Computed values

We ran AM05 on Mg1 Sr4 Te5 [I4/mmm, tetragonal] and found that its hole conductivity effective mass (directional harmonic mean) is 0.372 m₀.
When In3Ga4Sb4As3 [R3m] (+3.6% biaxial strain in the (0001) plane) is calculated with r2SCAN meta-GGA, the calculated bandgap is 0.00 eV.
We ran evGW0@r2SCAN on Ca2 Ga2 O5 [Ima2, orthorhombic] (+1% biaxial strain in the (001) plane) and found that its calculated bandgap is 4.28 eV.
When Co1 La1 Sn6 [P4/mmm, tetragonal] is calculated with HSE06 hybrid DFT, the atomic volume is 26.1 Å³/atom.
We ran r2SCAN+rVV10 on C5 Si1 Ti4 [R3m, rhombohedral] and found that its density of states within about 0.2 eV of the Fermi energy is 0.582 states/eV per atom.
We ran HSE12 on Ba2 Cd1 O3 [I4/mmm, tetragonal] and found that its me* is 0.39 m₀.
When Ga2 Mn1 Ni1 [P4/mmm, tetragonal] (on the lattice of MnPdGa2) is calculated with WC, the net magnetic moment μ is 0.59 μ_B/atom.
When Mn1 Pt3 Si4 Y2 [P-4m2, tetragonal] is calculated with HSE12s, the atomic volume is 16.6 Å³/atom.
When Al1 Co1 Mn1 Rh1 [F-43m, cubic] is calculated with OFR2, the density of states within about 0.2 eV of the Fermi energy is 0.435 states/eV per atom, the mean Fermi speed is 1.880 10⁵ m/s, the spin polarization ratio near the Fermi energy is 75.93 % and the largest local spin magnetic moment μ_spin is 3.070 μ_B.
We ran HSE06+D3(BJ) on Hf1 S3 Se1 Ti1 [Pm, monoclinic] and found that its formation energy per atom is -1.61 eV atom⁻¹.
When Co1 Cr1 [Pm-3m, cubic] (on the lattice of CrAl) is calculated with PBEsol+SOC, the density of states within about 0.4 eV of the Fermi energy is 1.945 states/eV per atom, the largest local spin magnetic moment μ_spin is 2.572 μ_B and the magnitude of the largest atomic orbital magnetic moment is 0.089 μ_B.
When Li3ScBi2 [P-3m1] is calculated with DFT (PBEsol), the formation energy per atom is -0.62 eV atom⁻¹.